compound	space group	system	functional	remark	result
Nb4W3Mo2	P-3m1	-	HISS+SOC	-	calculated electronic band gap 0.00 eV
Pt2SiGe3	P3m1	-	r²SCAN+rVV10	-	electronic density of states near the Fermi level (within about 0.2 eV) 0.381 states/eV per atom
LaFe2Ge2	I4/mmm	-	HSE12	without LO-TO splitting	top zone-centre optical mode 342 1/cm
NaBiHf2O6	Imm2	-2% uniaxial strain along [001]	DFT (r2SCAN)	-	strain energy 2.982 meV atom⁻¹; uniaxial stress σ (positive in tension) -3.625 GPa